Calculated properties

Q: What does r²SCAN ΔSCF on r²SCAN+rVV10 geometries give for a Fe atom (in C8H17FeN2; bonded to 2 N, and to 2 O of the surface) of the adsorbed product of the step O-H* + Fe(iPr-amd)2 → O-Fe(iPr-amd)* + HiPr-amd (iPr-amd = N,N'-diisopropylacetamidinato) on α-cristobalite SiO2(101) with 4.9 single silanols per nm² (coverage 0.61 per nm²) (remark: its lab check passed, but had no case like this; its calibration, in a metal, may not carry over; the product may have lower forms; less sure, as electrons probably drifted into a level that the hole pulls down; about the mean of a spin-split line; functionals disagree widely; less sure for a transition metal in a compound)?
A: The Fe 2p3/2 core ionization energy (relative to the vacuum level of the surface with no adsorbate, calibrated using one experimental peak) is 714.50 eV.